Computed values

Task: estimate the DFT-r2SCAN result for neutral Cu_Ga in InCuGa2O4 (#187) (32-atom cell) (remark: doubtful: the moment doesn't fit the electron count, so bands are partly filled on this k-mesh).
Answer: net spin magnetization integrated over the cell 1.892 Bohr magnetons and maximum local spin moment 0.863 Bohr magnetons

Q: What does DFT-PBE give for Bi_Si (site 1 of 2) in GeSi5N8 (#82) (1 in 10)?
A: The net spin magnetization integrated over the cell is 0.965 Bohr magnetons and the maximum local spin moment is 0.134 Bohr magnetons.

Q: What does optB88-vdW give for Te_Br in Li3Cl2Br (#12) (1 in 5)?
A: The net spin magnetization integrated over the cell is 1 Bohr magnetons and the maximum local spin moment is 0.623 Bohr magnetons.

Q: What does DFT-PBE give for neutral Ga_i in Ga2AlP3 (#156) (36-atom cell) (remark: doubtful)?
A: The net spin magnetization integrated over the cell is 0.097 Bohr magnetons and the maximum local spin moment is 0.003 Bohr magnetons.

Q: What does rev-vdW-DF2 give for neutral V_Hf (next to 6 S) in Hf2ZrS3Se3 (#156) (36-atom cell) (remark: doubtful)?
A: The net spin magnetization integrated over the cell is 0.368 Bohr magnetons and the maximum local spin moment is 0.054 Bohr magnetons.

Task: estimate the WC result for Cr_Sn in Cd2Sn2GeO8 (#2) (1 in 4).
Answer: net spin magnetization integrated over the cell 1.969 Bohr magnetons and maximum local spin moment 1.913 Bohr magnetons

Task: estimate the DFT-r2SCAN result for neutral Sc_i in cubic scandium sesquioxide (40-atom cell) (remark: doubtful).
Answer: net spin magnetization integrated over the cell 1 Bohr magnetons

Q: What does DFT-r2SCAN give for Cd_Na in NaSi2N3 (#36) (16.7% Cd)?
A: The net spin magnetization integrated over the cell is 0.999 Bohr magnetons and the maximum local spin moment is 0.318 Bohr magnetons.

Task: estimate the DFT-r2SCAN result for Si_P (site 5 of 6) in In2GaP3 (#156) (4.17% Si) (remark: doubtful).
Answer: net spin magnetization integrated over the cell 0.333 Bohr magnetons and maximum local spin moment 0.037 Bohr magnetons

Q: What does DFT-PBEsol give for H_O (site 3 of 4) in KRbAl2Ge2O8 (#143) (12.5% H)?
A: The net spin magnetization integrated over the cell is 0.999 Bohr magnetons and the maximum local spin moment is 0.274 Bohr magnetons.

Q: What does vdW-DF-C09 give for Au_Fe in hercynite (ferrous aluminate) (1 in 4)?
A: The net spin magnetization integrated over the cell is 4.029 Bohr magnetons and the maximum local spin moment is 3.682 Bohr magnetons.

Task: estimate the DFT-PBEsol result for C_N (site 2 of 2) in ScAl5N6 (#12) (1 in 18) (remark: doubtful).
Answer: net spin magnetization integrated over the cell 0.107 Bohr magnetons and maximum local spin moment 0.020 Bohr magnetons

Q: What does DFT (LDA) give for P_O in anatase-type zirconium(IV) oxide (#141) (1 in 20)?
A: The net spin magnetization integrated over the cell is 1 Bohr magnetons and the maximum local spin moment is 0.299 Bohr magnetons.

Task: estimate the r²SCAN+rVV10 result for neutral Sc_i in SrSc2ZrO6 (#26) (40-atom cell).
Answer: net spin magnetization integrated over the cell 1 Bohr magnetons and maximum local spin moment 0.252 Bohr magnetons

Task: estimate the mBJ result for N substituting for O in stishovite (SiO2) (P42/mnm) (6.25% N).
Answer: net spin magnetization integrated over the cell 1 Bohr magnetons and maximum local spin moment 0.648 Bohr magnetons

Task: estimate the DFT-PBE result for neutral V_Sn (site 4 of 4) in a sheet of Sn4SSe7 (36-atom cell).
Answer: net spin magnetization integrated over the cell 2 Bohr magnetons and maximum local spin moment 0.361 Bohr magnetons